{"compound": "ZrSi2", "space_group": "Cmcm, No. 63", "system": "Ar_i diffusion, in its equilibrium configuration Ar kicks out a host Si atom and occupies its site", "method": "r2SCAN meta-GGA", "remark": "not checked against measurements; the small cell strains the saddle, raising its energy; reaching this path from the most stable site may cost more", "Em along [100] (no ZPE) [eV]": 0.80, "[100] migration barrier ΔE_mig including zero-point vibrational energy (ZPVE) [eV]": 0.78}